PBEsol+DMFT gives Co2Rh (Fd-3m, no. 227) a largest persistent d-electron local moment in the paramagnet of 0.889 μ_B and a largest instantaneous d-shell moment m_inst of 1.655 μ_B. PBEsol+DMFT gives Te on the Mg site (4-fold site) in majindeite (Mo3Mg2O8) (1 of 4 replaced) a largest persistent d-electron local moment in the paramagnet of 0.168 μ_B and a largest instantaneous d-shell moment m_inst of 1.628 μ_B.